DFT results

a-GeO2, one NH3 molecule, at one cell's bottleneck, in a ring of 9 Ge and 9 O atoms, centred 2.01 Å from the nearest atom of the undisturbed glass, closest contact H to O 2.07 Å by r²SCAN+rVV10 (remark: not checked against measurements; a learned potential made the glass; a lower path may be missing) => energy barrier for permeation from the gas phase to the highest saddle point on the most favourable path through the glass 0.09 eV, diffusion activation energy E_D (maximum along the most favourable pathway through the glass, measured from the most stable site) 2.00 eV, ZPE correction to the permeation barrier 0.12 eV